First-principles data

Formula	Space group	Method	Wavenumber of the lowest-lying optical phonon at the Brillouin zone centre (negative if imaginary) [cm⁻¹]
rhombohedral Pt3Cu2	R-3m, No. 166	PET-OMAD-S (machine-learned potential)	44.11
tetragonal Nb8Ag	I4/mmm, No. 139	SevenNet-0 (machine-learned potential)	54.97